Computed values

ordered ZnS0.5Te0.5 (space group R3m), +0.75% biaxial strain in the (0001) plane; PBEsol on HSE06 bands + SOC; isotropic average of the electron mobility at T = 300 K 464.2 cm² V⁻¹ s⁻¹; electron mobility at 300 K averaged over directions in the strained plane 451.6 cm² V⁻¹ s⁻¹; μe,⊥(300 K) along the strain-plane normal 489.3 cm² V⁻¹ s⁻¹; directionally averaged hole mobility at 300 K 175.0 cm² V⁻¹ s⁻¹; in-plane averaged hole mobility μh (strained plane, T = 300 K) 243.1 cm² V⁻¹ s⁻¹; μh,⊥ (⊥ to strained plane, T = 300 K) 38.68 cm² V⁻¹ s⁻¹
zinc-blende BN, +0.5% biaxial strain in the (001) plane; PBEsol on HSE06 bands + SOC; isotropic average of the electron mobility at T = 300 K 1104 cm² V⁻¹ s⁻¹; electron mobility at 300 K averaged over directions in the strained plane 1378 cm² V⁻¹ s⁻¹; μe,⊥(300 K) along the strain-plane normal 554.7 cm² V⁻¹ s⁻¹; directionally averaged hole mobility at 300 K 365.8 cm² V⁻¹ s⁻¹; in-plane averaged hole mobility μh (strained plane, T = 300 K) 378.7 cm² V⁻¹ s⁻¹; μh,⊥ (⊥ to strained plane, T = 300 K) 339.9 cm² V⁻¹ s⁻¹; vs experiment: unstrained BN (cubic, F-43m): electron mobility 200 cm²/(V s) (300 K), hole mobility 500 cm²/(V s) (300 K)
InBN2 (space group P-4m2); PBEsol on HSE06 bands + SOC; isotropic average of the electron mobility at T = 300 K 702.8 cm² V⁻¹ s⁻¹; electron mobility perpendicular to the c axis at 300 K 706.9 cm² V⁻¹ s⁻¹; c-axis electron mobility at 300 K 694.4 cm² V⁻¹ s⁻¹; electron mobility at 300 K averaged over directions in the strained plane 706.9 cm² V⁻¹ s⁻¹; μe,⊥(300 K) along the strain-plane normal 694.4 cm² V⁻¹ s⁻¹; directionally averaged hole mobility at 300 K 86.69 cm² V⁻¹ s⁻¹
rock-salt CaSe (space group Fm-3m); PBEsol on HSE06 bands + SOC; isotropic average of the electron mobility at T = 300 K 74.58 cm² V⁻¹ s⁻¹; electron mobility μe in the loading direction at T = 300 K 74.58 cm² V⁻¹ s⁻¹; μn (⊥ stress, avg., 300 K) 74.58 cm² V⁻¹ s⁻¹; directionally averaged hole mobility at 300 K 45.04 cm² V⁻¹ s⁻¹; hole mobility along the stress direction at 300 K 45.04 cm² V⁻¹ s⁻¹; mean transverse hole mobility μh (⊥ loading axis, T = 300 K) 45.04 cm² V⁻¹ s⁻¹